{"compound": "ordered Mg₀.₅Cd₀.₅SnO₃", "space_group": "R3, rhombohedral", "system": "vanadium at the Sn position (site 1 of 2), substitution level 1/8", "method": "GGA-PBEsol", "lattice constant a [Å]": 5.365, "lattice constant c [Å]": 14.39, "mean distance from the doped site to its 6 nearest neighbours [Å]": 1.963, "change in volume per atom [%]": -1.481}